Simulation summary

Within BEEF-vdW, Fe4CoPt3 (space group P4/mmm) (on the lattice of Fe4CoNi3) is found to have a magnetic moment of 1.4 μB per atom. Ca₂CN₂H₂ (space group P3̄m1, No. 164) was studied in DFT-r2SCAN, where its electron effective mass equals 0.87 electron masses. Within DFT-PBEsol, Ba₆Re₂N₆O (space group R3̄, No. 148) (+1.6% biaxial strain in the (0001) plane) is found to have a spin polarisation near the Fermi level of -3.66 %, a largest spin moment on one atom of 0.026 μB, an energy relative to the unstrained cell of 4.520 meV/atom and a mean in-plane stress, positive in tension of 2.009 GPa. Within DFT-r2SCAN, Ta₃Nb₂Rh (space group P4/mmm, No. 123) (-1.5% biaxial strain in the (001) plane) is found to have a lattice constant a of 3.218 Å, a lattice constant c of 9.872 Å, a density of 13.50 g/cm³, a mean distance to the nearest neighbour of 2.799 Å, a shortest distance from Nb to its first shell of neighbours of 2.818 Å and a longest distance from Nb to its first shell of neighbours of 3.367 Å. Sc₂MnCuSi₄ (space group Amm2, No. 38) (+1.2% biaxial strain in the (001) plane) was studied in DFT-r2SCAN, where its density of states within about 0.2 eV of the Fermi level equals 0.445 states/eV per atom, its energy relative to the unstrained cell equals 4.094 meV/atom and its mean in-plane stress, positive in tension equals 3.909 GPa. Li₄FeAs₂ (space group Immm, No. 71) was studied in DFT-HSE06, where its magnetic moment equals 0.4 μB per atom. cubic BaPbO₃ (space group Pm3̄m, No. 221) was studied in DFT-PBEsol, where its density of states within about 0.2 eV of the Fermi level equals 0.360 states/eV per atom. Cr₄MgGa (space group P4/nmm, No. 129) was studied in DFT-r2SCAN (remark: not the ground state; doubtful), where its magnetic moment equals 0.1 μB per atom.